Calculated properties

[r2SCAN+rVV10] Pca2_1 Hf0.5Zr0.5O2:(Al,Ti) with 6.25% Al and 3.12% Ti on the cation sublattice and 1.56% charge-compensating V_O on the O sublattice, stress-free, one quasi-random Zr15Hf14Al2TiO63 cell, uniform polarization reversal with the polar and spacer layers swapping roles: average anion displacement relative to the cations = 0.445 angstrom, effective anion charge averaged over the switching path = -1.96 e
[r2SCAN+rVV10] nitrogen-doped polar orthorhombic ZrO2 (space group Pca2_1), N on 3.12% of anion sites, compensating V_O on 1.56% of O sites, (001) film at -2% biaxial strain, Zr32O61N2 cell, uniform polarization reversal with the polar and spacer layers swapping roles: average anion displacement relative to the cations = 0.576 angstrom, effective anion charge averaged over the switching path = -2.08 e
[r2SCAN+rVV10] polar orthorhombic (Pca21) HfO2 with Sr on 6.25% of the cation sites and Ta on 12.5% of the cation sites, stress-free, one quasi-random Hf26Ta4Sr2O64 cell, uniform polarization reversal with oxygen crossing the cation planes, through Pbcm: average anion displacement relative to the cations = 0.753 angstrom, effective anion charge averaged over the switching path = -2.02 e
[r2SCAN+rVV10] polar orthorhombic ZrO2 (space group 29) with cation-site La at 6.25% and compensating O vacancies on 1.56% of the O sublattice, (111) film at -2% biaxial strain, one quasi-random Zr30La2O63 cell, uniform polarization reversal with oxygen crossing the cation planes, through Pbcm: average anion displacement relative to the cations = 0.681 angstrom, effective anion charge averaged over the switching path = -2.02 e
[r2SCAN+rVV10] polar orthorhombic HfO2 (space group 29) with cation-site La at 6.25% and compensating O vacancies on 1.56% of the O sublattice, (111) film at -3% biaxial strain, one quasi-random Hf30La2O63 cell, uniform polarization reversal with the polar and spacer layers swapping roles: average anion displacement relative to the cations = 0.565 angstrom, effective anion charge averaged over the switching path = -1.95 e
[r2SCAN+rVV10] wurtzite ZnO with 16.7% Li and 16.7% Al on the cation sublattice, stress-free, one quasi-random Zn32Li8Al8O48 cell, uniform polarization reversal through the layered hexagonal structure: average anion displacement relative to the cations = 1.204 angstrom, effective anion charge averaged over the switching path = -2.01 e
[r2SCAN+rVV10] polar orthorhombic (Pca21) Hf0.75Zr0.25O2 with La on 12.5% of the cation sites and compensating vacancies on 3.12% of the O sites, stress-free, one quasi-random Hf21Zr7La4O62 cell, uniform polarization reversal with the polar and spacer layers swapping roles: average anion displacement relative to the cations = 0.467 angstrom, effective anion charge averaged over the switching path = -1.95 e
[r2SCAN+rVV10] wurtzite GaN with 16.7% Zn and 16.7% Hf on the cation sublattice, (0001) film at -2% biaxial strain, one quasi-random Ga32Zn8Hf8N48 cell, uniform polarization reversal through the layered hexagonal structure: average anion displacement relative to the cations = 1.336 angstrom, effective anion charge averaged over the switching path = -2.91 e
[r2SCAN+rVV10] polar orthorhombic (Pca21) HfO2 with Ti on 6.25% of the cation sites, (111) film at -2% biaxial strain, one quasi-random Hf30Ti2O64 cell, uniform polarization reversal with the polar and spacer layers swapping roles: average anion displacement relative to the cations = 0.602 angstrom, effective anion charge averaged over the switching path = -1.96 e
[r2SCAN+rVV10] polar orthorhombic HfO2 (space group 29) with cation-site Sc at 6.25% and compensating O vacancies on 1.56% of the O sublattice, (001) film at +1% biaxial strain, one quasi-random Hf30Sc2O63 cell, uniform polarization reversal through the tetragonal structure (remark: the tetragonal structure is distorted): average anion displacement relative to the cations = 0.527 angstrom, effective anion charge averaged over the switching path = -1.91 e